* MoCaSr2N4 (#31): DFT-r2SCAN mean electron effective mass 2.20 m_e
* Ru2TiIn (P4/mmm): DFT-r2SCAN formation energy -0.46 eV/atom
* Al4PtIrSc2 (#38): DFT-r2SCAN permittivity at 633 nm (ε1) -2.4, permittivity at 633 nm (ε2) 18
* Ga6Rh4Y (#187): DFT-r2SCAN field gradient Vzz (Y) -4.92 ×10²¹ V/m², field gradient's asymmetry (Y) 0.00
* Zr6Rb8GeBr20 (#225): r2SCAN+rVV10 energy above hull 22 meV/atom, cohesive energy 3.90 eV/atom, density 4.23 g/cm³
* TlMg2In2Cl7 (C2/m): r2SCAN+rVV10 shifted to the HSE06 gap refractive index at long wavelengths 1.97, electronic permittivity 3.90, refractive index at 589 nm 2.04, birefringence at long wavelengths 0.016, birefringence at 589 nm 0.018, Abbe number 20
* Zn2Cu2Sr (#139): DFT-r2SCAN mean Bader charge (Sr) 1.37 e, mean Bader charge (Cu) -0.58 e, mean Bader charge (Zn) -0.11 e
* TiCe3Sb5 (#193): r2SCAN+rVV10 permittivity at 633 nm (ε1) 6.2, permittivity at 633 nm (ε2) 21
* C15H14ClN5O4 (C2/c): r2SCAN+rVV10 energy above hull 416 meV/atom, cohesive energy 4.82 eV/atom, density 1.65 g/cm³
* Mg3Rh2Cu3 (Pmmm): DFT-r2SCAN states at the Fermi level per eV per atom of its element (Rh 4d) 0.38, states at the Fermi level per eV per atom of its element (Cu 3d) 0.066
* U2AgK3S6 (#12): r2SCAN+rVV10 calculated band gap 0.00 eV
* CuAgBa2S2F2 (#115): DFT-r2SCAN field gradient Vzz (Cu) 0.63 ×10²¹ V/m², field gradient's asymmetry (Cu) 0.00, quadrupole coupling size (Cu) 3.35 MHz, highest NQR line (Cu) 1.68 MHz, field gradient Vzz (S) -0.97 ×10²¹ V/m², field gradient's asymmetry (S) 0.66